Crystal, Space group, Functional, Remark, Magnetic moment [μB/atom]
ordered Ba₂PtHf₀.₅Ti₀.₅O₆, "R3m, #160", r²SCAN+rVV10, -, 0.00
LuSn₂NbO₆, "R3m, #160", r2SCAN, -, 0.00
V3O7, C2, r2SCAN, the magnetic order is undecided, 0.10
Cs₂Cu₃Au₃S₄, "Cm, #8", r²SCAN+rVV10, -, 0.00
Ag₂MnCrSe₄, "R3m, #160", r²SCAN+rVV10, the magnetic order is undecided, 0.88
Ca₁₀O(AsO₄)₆, "P-6, #174", r2SCAN, -, 0.00
ordered BeTe₀.₂₅Se₀.₇₅, "R3m, #160", r²SCAN+rVV10, -, 0.00
ScIrAl4GeSi, R3m, r2SCAN, -, 0.00